Calculated properties

## amorphous SiO₂ with 4.1 OH groups/nm², Zr atom (in Cl2Zr; bonded to 2 Cl, and to 2 O of the surface) of the adsorbed product of the step O-H* + O-ZrCl3* → (O)2ZrCl2* + HCl (earlier: ZrCl4 binds at O-H and loses Cl as HCl), 0.69 nm⁻² coverage
PBEsol ΔSCF on r2SCAN+rVV10 geometries results
remark: not checked against measurements; one small patch, and a learned potential made the glass; the surface is metastable, as it has a lower form; the product may have lower forms; less sure for a transition metal in a compound
XPS chemical shift of Zr 3d5/2 vs. Zr bonded to 4 Cl in ZrCl₄(g): -0.79 eV

## O vacancy near the amorphous SiO₂/amorphous InGaZnO₄ interface (model 2), 2.3 Å into the amorphous InGaZnO4 from interface 1, total charge +2, reaction: H in the O vacancy + H on a nearby anion → the vacancy + H2
HISS results
remark: one path at one site in one model; an end point may not be fully relaxed; may include a change elsewhere in the stack; the path dips below its start; the reactants have a lower arrangement; not checked against measurements
reaction energy ΔEr (EFS − EIS): 1.40 eV

## lithium nickel nitride (Li₅Ni₃N₃) (space group P6̄2m)
r2SCAN + Boltzmann transport results
remark: this method missed its lab check
ρph along the a axis at 673 K: 144 uOhm cm
ρc(673 K), phonon-limited: 2.60 uOhm cm
direction-averaged phonon-limited resistivity at 673 K: 7.53 uOhm cm

## gas-phase reaction NbI3 → NbI2 + I
rev-vdW-DF2//PBE0-D3(BJ) results
remark: not checked against measurements
ΔrH(298 K): 302.1 kJ mol⁻¹

## cobalt silicide (CoSi₂) (space group Fm3̄m), ruthenium at the cobalt position (Ru_Co)
r2SCAN + defect scattering theory results
remark: not checked against measurements
dilute-limit defect resistivity per at.%: 6.05 μΩ cm per at.%

## SiF₃CH₃* ⟶ CH₃* + SiF₃* dissociation on the mixed Ru/Si-terminated (110) facet of RuSi (CsCl type)
r2SCAN+rVV10//rev-vdW-DF2 results
remark: not checked against measurements
reaction energy with each species adsorbed separately: -0.06 eV

## gas-phase dissociative ionization e⁻ + InH2(SiMe3) → InH(SiMe3)⁺ + H + 2 e⁻
B2GP-PLYP-D3(BJ)//ωB97X-D3(BJ) results
remark: not checked against measurements
thermochemical threshold Eth(0 K): 8.48 eV

## fluorinated α-Al₂O₃(0001) (15.3 bridging F/nm²) after adsorption of 5.8 HF/nm², reaction HF(g) → HF(surface, split or whole), 1.37 nm² slab cell
RPBE//r2SCAN+rVV10 results
remark: not checked against measurements; a rebuilt layer, which a real surface needn't reach
integral reaction energy at this coverage, averaged from zero coverage: -0.42 eV
average ΔE of reaction over the coverage range from 4.4 per nm² to the present coverage: -0.61 eV

## orthorhombic antipolar ZrO₂ (space group No. 61, Pbca) containing scandium on 6.25% of its cation sites and charge-balancing oxygen vacancies on 1.56% of its O sites, lattice-matched to the polar phase's (001) plane under -3% biaxial strain, own minimum-energy orientation, cation disorder from a single Zr₃₀Sc₂O₆₃ SQS
HSE06 on r2SCAN+rVV10 geometries results
remark: not checked against measurements
highest occupied energy level vs. that of the ferroelectric Pca2_1 film, aligned on the anions: -0.24 eV
ΔEC relative to the polar Pca21 film (aligned at the anions): -0.12 eV

## Ru (0001), bare, reaction [C2H3O2]* + HfI4 → I* + [C2H3O2]HfI3* at a full inhibitor layer of acetic acid (bound by AcOH → C2H3O2* + ½ H2; 7.6 per nm²), less one molecule per cell,, in-plane cell area 1.57 nm², pressure of the gas 10 Pa
transition-state theory on r2SCAN+rVV10 results
remark: not checked against measurements; a higher saddle may lie on the way; from a constrained structure, not a true saddle; the top may be a constrained point on the way into the layer; with estimated vibrations
log10 of the net rate per site in s⁻¹ at 150 °C, ignoring competing reactions: -4.5
log10 of the net rate per site in s⁻¹ at 250 °C, ignoring competing reactions: -3.9
log10 of the net rate per site in s⁻¹ at 350 °C, ignoring competing reactions: -3.4

## Si₄₄N₆₂H₂₆ supercell representing amorphous SiN:H with 20 at% H, one NO molecule, single-cell bottleneck, center-to-nearest-atom distance 1.8 Å in the pristine glass, closest approach 2.03 Å between O and H
r2SCAN on r2SCAN+rVV10 geometries results
remark: not checked against measurements; the glass is a bond-switching model; bonds of the glass change; the search can miss sites where the gas takes an electron or reacts; for the intact gas, which may also react with the glass; the gas reacts beyond the saddle
activation energy for permeation, from the gas phase to the top of the easiest path through the glass: 2.15 eV
Ea for diffusion (highest transition state on the easiest route through the glass vs. the most stable site): 1.76 eV

## baddeleyite (ZrO₂), copper at the zirconium position (Cu_Zr), charge 0, spin 1/2, about C1 symmetry, nucleus: Zr with 7 O at 2.08 to 2.18 Å, 2.08 Å from the atom with the most spin
DD-PBE0 on HSE06 geometries results
remark: hardly checked against measurements for such a metal; the isotropic part is numerically unsure by about 3 MHz; the isotropic part lacks core polarization
⁹¹Zr Fermi contact term A_iso: 12.7 MHz

## Y–O bond cleavage in Y(OH)₂(H₂O)-OY(OH)₂(H₂O) (a cluster model of Y₂O₃) by HF in aqueous solution, 3 additional explicit water molecules, 1 M etchant, alternative to the lowest pathway found, incoming group binds to the metal first
LC-ωPBE-D3(BJ)/SMD//B3LYP-D4 results
remark: this method missed its lab check; the metal has fewer neighbors than in many solids, so may react far more easily than its film; the metal may hold too few waters; ωB97M-V's barriers on metals are below measured ones; forms with a further bridge, which can be much lower, were left out
Gibbs free energy barrier at 25 °C (largest rise from the reactants or any preceding minimum): 35.3 kJ mol⁻¹

## Ti(CH3CH(CH3)O)3 adsorbed on Si-terminated C54-TiSi2(111)
r2SCAN+rVV10//rev-vdW-DF2 results
remark: the same calculation in rev-vdW-DF2 missed its lab check
ΔEf [Ti(s), CH₄(g), H₂O(g), H₂(g) reference]: 1.82 eV

## isolated system of one neutral calcium atom and one neutral lead atom, lowest state found, impact parameter b = 0, vs. Ecm
scalar-relativistic PBE0 results
remark: not checked against measurements; lacks spin-orbit coupling, which matters here
minimum internuclear distance at a collision energy of 1 eV: 2.298 angstrom
minimum internuclear distance at a collision energy of 3 eV: 2.121 angstrom
minimum internuclear distance at a collision energy of 10 eV: 1.802 angstrom
minimum internuclear distance at a collision energy of 30 eV: 1.497 angstrom
minimum internuclear distance at a collision energy of 100 eV: 1.170 angstrom

## H/Si(100)-(2×1) at 1 ML coverage (one H on each dimerized Si), band of the C-H stretch of CH bonded to two C and Hf (5 modes per cell) at the reacting site after the step Si-H* + HfCp(NMe2)3 → Si-Hf(C5H5)(NMe2)2* + HNMe2, 1.2 nm² per periodic cell
GGA-PBEsol results
remark: the product may have lower forms
average bond length for the stretching mode: 1.091 angstrom